DFT results

Q: What does transition-state theory on r2SCAN+rVV10 give for (2,4-dimethylpentadienyl)(ethylcyclopentadienyl)ruthenium adsorbed on a full inhibitor layer of butylphosphonic acid (bound by BuPO3H2 + OH* → PC4H10O3* + H2O; 0.7 per nm²) on SiOCH model surface of methylated a-SiO2 (2.8 Si-CH3/nm², 1.4 OH/nm²) (supercell area 1.45 nm², p_gas = 10 Pa) (remark: not checked against measurements; one patch of a glass that a learned potential made; the slab may have a lower form; with estimated vibrations)?
A: The log10 of the equilibrium fractional coverage by the intact molecule at 250 °C, ignoring reactions is -7.6.

Q: What does transition-state theory on rev-vdW-DF2//r2SCAN+rVV10 give for tetrakis(dimethylamido)hafnium adsorbed on a full inhibitor layer of benzotriazole (bound by benzotriazole → C6H5N3*; 2.0 per nm²) on clean W(110) (supercell area 1.48 nm², p_gas = 10 Pa) (remark: not checked against measurements; with estimated vibrations)?
A: The log10 of the equilibrium fractional coverage by the intact molecule at 250 °C, ignoring reactions is -7.0.

Task: estimate the transition-state theory on rev-vdW-DF2//r2SCAN+rVV10 result for ethanethiol adsorbed on amorphous Si3N4 with 4.3×10¹⁴ cm⁻² NH2 and 4.3×10¹⁴ cm⁻² NH (supercell area 1.16 nm², p_gas = 10 Pa) (remark: not checked against measurements; one patch of a glass that a learned potential made; the slab has a lower form).
Answer: log10 of the equilibrium fractional coverage by the intact molecule at 250 °C, ignoring reactions -7.0

Task: estimate the transition-state theory on r2SCAN+rVV10 result for (ethylcyclopentadienyl)(pyrrolyl)ruthenium adsorbed on a full inhibitor layer of bis(dimethylamino)dimethylsilane (bound by SiMe2(NMe2)2 → SiC6H17N2* + ½ H2; 1.9 per nm²), less one molecule per cell, on clean Ru(0001) (supercell area 1.57 nm², p_gas = 10 Pa) (remark: not checked against measurements; with estimated vibrations).
Answer: log10 of the equilibrium fractional coverage by the intact molecule at 250 °C, ignoring reactions 0.0